Simulation summary

formula; space group; method; result
AuBa3N; P21/m, monoclinic; r2SCAN+rVV10; "imaginary dielectric function ε2 (interband only) at 3 eV 4.1; imaginary dielectric function ε2 (interband only) at 5 eV 4.6"
Np2PbCs2Se6; C2/m, monoclinic; r2SCAN+rVV10; "electron effective mass mn* (density of states) 10 m₀; effective density of states in the conduction band at 300 K 8e+20 per cm³; CB1–CB2 separation within the CBM spin channel 0.00 eV; effective hole mass 6.3 m₀; valence-band density-of-states effective mass 5.2 m₀; valence band effective density of states Nv at 300 K 3e+20 per cm³"